We ran r²SCAN on In3AlO6 (space group R3) and found that its formation energy is -2.15 eV/atom.